{"formula": "CsRb3Br4F4", "sg": "Amm2", "xc": "DFT (LDA)", "remark": "doubtful: it includes the strain energy of another functional's geometry", "enthalpy of formation [eV/atom]": -2.04}
{"formula": "Nb₂W₅C₂N₅", "sg": "P-6m2", "xc": "DFT-r2SCAN", "enthalpy of formation [eV/atom]": -0.59}